Relaxed structures from a DFT study of the aqueous oxidation of the Si-H bond of Si(OSiH3)(SiH3)2-H (a cluster model of silicon's native oxide) by H2O2 with NH3; 3 further explicit waters, its parts already together, multistep oxidation

They can include metastable forms and fragments. Learned potentials proposed many of the starting structures.

The reactants' complex (21 H, 1 N, 6 O and 4 Si atoms, singlet), relaxed in B3LYP-D4 in a continuum of water:
32
pbc="F F F"
Si -0.51 -1.834 -2.439
O -0.104 -1.014 -1.055
Si -0.156 -1.245 0.603
Si -2.089 -2.446 1.209
Si 1.796 -2.355 1.297
H -0.211 0.106 1.213
O -0.615 3.104 0.216
O -0.087 3.451 -1.081
N -2.645 1.528 -0.452
O 1.361 2.401 1.984
O 1.437 1.338 -1.681
O 3.315 1.483 0.31
H -1.835 -2.473 -2.253
H -0.557 -0.846 -3.538
H 0.508 -2.873 -2.724
H -2.054 -3.822 0.649
H -2.141 -2.535 2.693
H -3.316 -1.762 0.722
H 1.774 -2.522 2.774
H 1.873 -3.698 0.664
H 3.011 -1.584 0.92
H -1.407 2.48 -0.014
H 0.493 2.665 -1.307
H -2.393 0.9 -1.218
H -3.448 2.075 -0.77
H -2.977 0.939 0.316
H 1.017 1.666 2.514
H 0.632 2.614 1.349
H 0.91 0.54 -1.485
H 2.162 1.333 -1.007
H 3.598 0.604 0.603
H 2.657 1.783 0.988

The products' complex (21 H, 1 N, 6 O and 4 Si atoms, singlet), relaxed in B3LYP-D4 in a continuum of water:
32
pbc="F F F"
Si -0.716 -2.034 2.332
O 0.576 -1.029 2.177
Si 1.074 0.294 1.284
Si 1.129 2.105 2.799
Si 3.223 -0.252 0.474
H 0.65 0.054 -4.579
O -0.089 0.327 -4.014
O 0.073 0.582 0.06
N -0.691 -1.314 -1.724
O -3.454 -1.141 -0.927
O 0.798 2.015 -2.051
O -2.498 0.997 0.48
H -1.899 -1.296 2.84
H -0.353 -3.099 3.296
H -1.061 -2.649 1.026
H 2.035 1.848 3.954
H 1.605 3.351 2.133
H -0.228 2.385 3.35
H 4.193 -0.567 1.561
H 3.158 -1.439 -0.427
H 3.794 0.875 -0.318
H 0.301 0.976 -3.374
H -0.321 -0.632 -0.998
H -1.711 -1.426 -1.558
H -0.516 -0.906 -2.663
H -0.221 -2.219 -1.638
H -3.74 -1.81 -0.288
H -3.188 -0.357 -0.379
H 0.56 1.5 -1.224
H 1.761 2.117 -2.015
H -1.509 0.895 0.33
H -2.732 1.849 0.083

An intermediate (21 H, 1 N, 6 O and 4 Si atoms, singlet), relaxed in B3LYP-D4 in a continuum of water:
32
pbc="F F F"
Si -1.856 -3.585 -1.884
O -0.5 -2.718 -1.64
Si -0.256 -1.041 -1.024
Si 0.73 -1.934 0.929
Si 1.135 -0.515 -2.843
H -1.709 -0.702 -1.108
O 0.013 0.672 -0.215
O -0.462 1.748 -1.076
N 2.367 1.743 0.649
O 1.27 2.47 3.162
O -1.046 1.317 2.184
O -2.817 2.295 0.268
H -2.681 -3.69 -0.646
H -1.491 -4.961 -2.314
H -2.722 -2.986 -2.938
H 1.292 -0.965 1.914
H -0.261 -2.77 1.669
H 1.845 -2.847 0.546
H 2.135 -1.604 -3.052
H 1.911 0.75 -2.706
H 0.371 -0.418 -4.122
H 1.51 1.284 0.231
H -1.343 1.968 -0.677
H 2.654 2.546 0.081
H 3.14 1.071 0.693
H 2.116 2.058 1.614
H 1.605 1.96 3.915
H 0.405 2.05 2.932
H -1.335 0.526 2.663
H -0.64 0.985 1.337
H -3.005 3.243 0.347
H -2.376 2.049 1.112
